DFT results

DFT-PBE gives CoNiCu2 (space group Pmm2) a net magnetic moment μ of 0.50 μB per atom.

PET-OMAD-S (machine-learned potential) gives Hf3N4 (space group I-43d) a formation energy from the elements of -1.56 eV atom⁻¹.